ordered Ba₀.₇₅Sr₀.₂₅Mg₂ [P3m1, #156] by DFT-r2SCAN => average Bader charge of Ba 0.92 e, average Bader charge of Sr 1.18 e, average Bader charge of Mg -0.49 e
Heusler YPd₂Bi by DFT-r2SCAN => intraband plasma frequency 3.43 eV, root-mean-square Fermi velocity 5.90 ×10⁵ m/s, product of resistivity and mean free path 26.6 ×10⁻¹⁶ Ω m²
ScRu₆Al₅ [Immm, #71] by DFT-r2SCAN => intraband plasma frequency 5.01 eV, root-mean-square Fermi velocity 3.84 ×10⁵ m/s, product of resistivity and mean free path 8.29 ×10⁻¹⁶ Ω m², minimum plasma frequency 4.56 eV, largest principal value of ω_p 5.43 eV, product of bulk resistivity and mean free path (ρ_0λ) along the optimal axis 7.34 ×10⁻¹⁶ Ω m²
CaMgSnF₆ [P312, #149] by r2SCAN shifted to the HSE06 gap => direct absorption onset at α = 1 μm⁻¹ 5.41 eV, calculated absorption onset energy minus bandgap 0.07 eV, direct absorption onset at α = 10 μm⁻¹ 5.79 eV, optical absorption coefficient for vertical transitions at a wavelength of 589 nm 0.00 per μm, η_max of an ideal 0.5 μm thick solar cell (direct transitions only) 0.0 %
Sc₂MoO₆ [P4₂/mnm, #136] by DFT-HSE06 => calculated energy band gap 3.08 eV
Ba₂Ir₇O₁₈ [P-1, #2] by DFT-r2SCAN => mean atomic volume 12.1 Å3/atom
ZrNbMn [I4mm, #107] by DFT-r2SCAN => worst-axis ρ_0λ 28.1 ×10⁻¹⁶ Ω m², charge-current spin polarization P_j 20 %
Rb₂NaSrCl₅ [Cmc2₁, #36] by r2SCAN+rVV10 => Bader volume averaged over Rb sites 27.8 Å³, Bader volume averaged over Na sites 9.8 Å³, Bader volume averaged over Sr sites 18.9 Å³, Bader volume averaged over Cl sites 37.1 Å³
Re₃HS₄ [C2/m, #12] by DFT-r2SCAN => formation energy from the elements -0.54 eV per atom
NbV₂O₇ [Pa-3, #205] by DFT-HSE06 => calculated smallest direct gap 0.38 eV
IrPd₅Zn₆ [Cmmm, #65] by DFT-r2SCAN => absorptive part ε_2 of the interband dielectric function averaged from 800 to 2500 nm 25
Zr₃Rh₂Au [P4/mmm, #123] by DFT-r2SCAN => elastic constant C11 159 GPa, elastic constant C12 158 GPa, elastic constant C13 156 GPa, elastic constant C33 195 GPa, elastic constant C44 41.6 GPa, elastic constant C66 41.8 GPa
RbLiInBr3 [P21/m] by r2SCAN+rVV10 => mean atomic volume 35.3 Å3/atom
BiGaO₃ [P4mm, #99] by r2SCAN shifted to the HSE06 gap + spin-orbit coupling => direct absorption onset at α = 1 μm⁻¹ 3.42 eV, calculated absorption onset energy minus bandgap 0.76 eV, direct absorption onset at α = 10 μm⁻¹ 4.09 eV, optical absorption coefficient for vertical transitions at a wavelength of 589 nm 0.00 per μm, η_max of an ideal 0.5 μm thick solar cell (direct transitions only) 1.1 %
C₁₀H₁₃ClN₄O₅S₂ [P-1, #2] by r2SCAN+rVV10 => mean atomic volume 10.0 Å3/atom
KSrPmBr6 [P-31c] by r2SCAN+rVV10 => m_h* (ab plane) 9.8 m_e, hole effective mass along [001] 1.2 m_e